DFT results

PBEsol run on Ru(0001) with 0.25 ML of O in hcp hollows, (2×2), band of the bend of CH bonded to two C and Pt (the 2nd highest in wavenumber of 5 such; one mode per cell) at the reacting site after the step Pt(MeCp)Me3 → C9H15Pt* + H* (Pt(MeCp)Me3 dissociates at a C-H bond of the ring's methyl), 1.0 nm² cell (remark: not checked against measurements; the product may have lower forms) finished: infrared intensity (per cell, field normal to the surface) = 0.0 km/mol
r2SCAN run on CuAl2 (I4/mcm), Mn-H pair (Mn on Cu's site and interstitial H), θ phase structure, 96-site supercell, 4.38 Å apart, sharing no host neighbours, H beside 2 Al (remark: the functionals find different magnetic states) finished: magnetic moment of Mn = 2.82 μB, magnetic moment of H = 0.00 μB
HSE06 on r2SCAN+rVV10 geometries run on antiparallel bilayer of Sb2Te3 in AbCaB CbAcB stacking, sites lettered from the bottom, anions in capitals (remark: not checked against measurements) finished: calculated band gap = 0.79 eV
HISS run on alpha-Al2O3 (R-3c), W on Al's site, net spin 1 μB at charge +2 and 2 μB at charge +1 (remark: a lower state was found; such values missed their lab check) finished: vertical emission energy if radiative (electron capture at charge +2) = 4.54 eV, vertical photoionization energy (electron release from charge +1) = 7.08 eV, vertical emission energy if radiative (hole capture at charge +1) = 2.37 eV, vertical photoionization energy (hole release from charge +2) = 4.91 eV
LAK ΔSCF on r2SCAN geometries run on amorphous In-Ga oxide (In:Ga = 1:2), O atom (of a hydroxyl; neighbours In at 2.17 Å (which has 5 O), In at 2.19 Å (6 O); H at 0.979 Å; 0.98 Å from the defect) at an O vacancy holding two H (charge +2; as one H on metal and a hydroxyl; the missing O was bonded to 2 Ga; nearest metals Ga at 1.8 Å, Ga at 2.0 Å, Ga at 2.7 Å, In at 3.3 Å and In at 3.5 Å) (remark: a learned potential made the glass; without the cell's charged background, about 0.2 eV higher per unit of positive charge) finished: core-level O 1s binding-energy shift (relative to its element's mean in the defect-free film) = 1.10 eV
HSE06-D3(BJ)//r2SCAN+rVV10 run on OH-terminated amorphous HfO2 (6.7 OH/nm²), reaction O-H* + TaCl5 → O-TaCl4* + HCl (first ligand exchange), 1.19 nm² cell (remark: r2SCAN+rVV10 missed its lab check on barriers; a higher saddle may lie on the way; one patch of a glass that a learned potential made; the saddle covers only a later part of the step; the saddle covers only part of the step; the saddle may be that of another motion) finished: reverse barrier (largest rise from a minimum to a saddle) = 0.82 eV
HSE06 on r2SCAN geometries run on amorphous In-Ga-Zn oxide (In:Ga:Zn = 3:2:1), O atom (bonded to 1 In and 2 Ga at 1.85 to 2.31 Å), defect-free, quenched sample 5 (remark: such values missed their lab check; a learned potential made the glass; the sign means little, as η is near 1) finished: quadrupole coupling C_Q of ¹⁷O = 4.06 MHz
r2SCAN+rVV10 on r2SCAN geometries run on an extra Ru atom in amorphous Zn2SiO4, charge +2, mean over cells (remark: not checked against measurements; a learned potential made the glass; a lower path may be missing) finished: barrier to migrate 10 Å from its lowest site = 2.75 eV
HISS run on H at an O vacancy near the interface of SiO2 with Si-strained Si0.5Ge0.5(001), 0.3 Å into the Si0.5Ge0.5 from interface 1 (remark: one site in one model; not checked against measurements) finished: passivation reaction energy (negative if exothermic) exchanging atoms with H2 molecules (Fermi level at mid-gap of Si0.5Ge0.5) = 0.42 eV
r2SCAN on r2SCAN+rVV10 geometries run on a free-standing (101) film of 6 cation layers cut from tetragonal (P42/nmc) Hf0.5Zr0.5O2, indexed on a 3.6 × 3.6 × 5.2 Å cell, Hf and Zr in alternate planes, bare, doped with 2 N for O and 1 O vacancy per 45 Å² cell, dopants in the middle layers (remark: not checked against measurements; the doped film is only metastable; includes a rearrangement of a face) finished: magnitude of the change on doping in the vacuum-level step = 0.30 eV
r2SCAN+rVV10 run on zinc-blende-type AlN alloyed with Sr and Si at cation fractions of 12.5% and 12.5%, respectively, stress-free, one quasi-random Al36Sr6Si6N48 cell finished: effective coordination number of N = 3.4, mean bond length of N = 1.881 Å
LAK on r2SCAN geometries run on a-In-Ga-O (cation ratio In:Ga = 1:5), Ga atom (bonded to 5 O; 3.82 Å from the defect) at interstitial H (charge +1; as a hydroxyl; nearest metals Ga at 2.3 Å, Ga at 2.5 Å, In at 2.5 Å, Ga at 2.6 Å and Ga at 3.0 Å) (remark: such values missed their lab check; a learned potential made the glass) finished: quadrupole coupling C_Q of ⁷¹Ga = -11.9 MHz